## Li2SnF6 (P-31m)
HSE06, of the electrons alone, at long wavelengths results
optical anisotropy Δn: 0.004
refractive index (RI): 1.450

## wolframite-type GaTaO4
r²SCAN results
electron density-of-states effective mass: 1.67 mₑ
minimum directional electron effective mass: 0.63 mₑ
m*_e along the heaviest axis: 1.68 mₑ
splitting between the lowest and next conduction bands at the conduction band minimum: 0.38 eV
hole density-of-states effective mass: 7.37 mₑ
m_h* along the lightest direction: 1.85 mₑ

## Na5HfAs3 (sodium hafnium arsenide) (P21/c, no. 14)
an independent-particle absorption spectrum (r²SCAN, shifted to HSE06's gap) results
independent-particle electronic dielectric constant: 6.75
long-wavelength birefringence in the independent-particle approximation: 0.039
n(0) (IPA): 2.60
spread in the absorption edge across light polarizations: 0.81 eV
computed absorption onset offset E_onset − E_g: 0.20 eV

## Bi4Ti2SnO12 (R3)
G0W0 from r²SCAN (with r²SCAN's spin-orbit coupling added) results
computed G0W0+SOC direct band gap: 4.23 eV
computed E_g,dir − E_g (G0W0+SOC): 0.10 eV

## AsNTeO7 (P3, no. 143)
r²SCAN+D4 results
magnetic moment: 0.00 μB/atom

## RbSbClF5 (Cmcm), window: 120 400
PBEsol results
wavenumber of the most intense Raman band in the 120–400 cm⁻¹ region: 362 1/cm
scattering efficiency S of the strongest band at Raman shifts from 120 to 400 cm⁻¹: 50.0 10⁻⁹ per cm and steradian
differential Raman cross-section per unit volume summed over all non-LO lines between 120 and 400 cm⁻¹: 104.0 10⁻⁹ per cm and steradian
area of the most intense Raman band in the 120–400 cm⁻¹ range as a percentage of the full-spectrum area: 23 %
maximum phonon frequency ω_max at the Gamma point (no NAC): 623 1/cm

## Zr3Co2Pd (P4/mmm)
r²SCAN results
magnetic moment: 0.00 μB/atom

## ZrTe4 (zirconium telluride) (P4/mcc, no. 124)
r²SCAN+rVV10 results
E_form: -0.66 eV/atom

## KBa2Ge2Cl (Cmmm, no. 65)
PBEsol results
E_form: -1.06 eV/atom

## ScRh6P4 (scandium rhodium phosphide) (P-6, no. 174)
r²SCAN results
volume: 14.0 Å^3/atom

## Y2ZrMoO8 (yttrium zirconium molybdenum oxide) (P4/nbm, no. 125)
r²SCAN results
electron effective mass m*: 3.56 mₑ

## LiHF2 (R-3m)
rev-vdW-DF2 results
E_form: -2.39 eV/atom
experiment: formation enthalpy = -945.3 kJ/mol (298 K)

## TlBiS2 (thallium bismuth sulfide) (P63/mmc, no. 194)
r²SCAN results
high-frequency relative permittivity: 12.22
lowest Γ-point optical vibrational wavenumber: 28 1/cm
max. Gamma-point phonon frequency (incl. LO/TO splitting): 248 1/cm
average frequency ω_avg of the polar lattice vibrations: 63 1/cm

## Ba3Mg4Cd2As6 (barium magnesium cadmium arsenide) (P31m, no. 157), temperature: 300, bands: hse06, carriers: electrons, doping: 19
AMSET (r²SCAN's bands fitted to HSE06's, with spin-orbit coupling) results
AMSET-calculated electron mobility μ_e at 300 K: 71 cm2/V·s
AMSET electron mobility along the second-best axis at 300 K: 96 cm2/V·s
polar optical phonon (POP) fraction of intrinsic electron scattering at 300 K: 98 %
intrinsic electron–polar-phonon scattering rate at 300 K: 66.1 per ps
AMSET carrier mobility at an n-type doping level of 10¹⁹ cm⁻³ and T = 300 K: 117 cm2/V·s
n-type electrical conductivity from AMSET at a carrier density of 10¹⁹ cm⁻³ and T = 300 K: 188 S/cm

## Ag2AlIO6 (Fm-3m)
HSE06 results
computed minimum direct band gap: 1.95 eV

## hexagonal ZnIn2S4 (P63mc, no. 186)
r²SCAN+rVV10 results
remark: or more
maximum eigenvalue of the hole effective-mass tensor: 50 mₑ